Calculated properties

According to CHGNet 0.3.0 (machine-learned potential), Ti<sub>4</sub>Ni<sub>4</sub>In<sub>2</sub>BiSb (I-4) has a volume of 17.9 Å³ per atom.
At the rVV10 level, Bi4SSeTe4 (Cm) shows a volume of 33.3 Å³ per atom.
At the MS-B86bl level, tungsten diarsenide (C2/m) (-1% (001) biaxial strain) shows a volume of 16.6 Å³ per atom.
At the PET-OMAD-S+D3(BJ) (machine-learned potential) level, sulfuric acid (C2/c) shows a lowest optical phonon at the zone centre (negative if imaginary) of 53.34 cm⁻¹.